r²SCAN gives Mg4CaBaSb4 (No. 164) a cell volume per atom of 30 Å³ per atom.